Simulation summary

hybrid DFT (HSE06) predicts that an As dangling bond (backed by one As, one Ga and one In) with O in place of the As near the interface of Al2O3 on As-terminated In0.5Ga0.5As(001) (0.9 Å into the In0.5Ga0.5As from interface 1, the upper As-terminated (001) face of In0.5Ga0.5As against Al2O3) (remark: one site in one model; shallow levels aren't counted; includes a wider rearrangement of the stack) has a q(EF = E_VBM), In0.5Ga0.5As of 0.00 e and a thermodynamically stable charge state at EF = E_CBM in In0.5Ga0.5As of -2 e.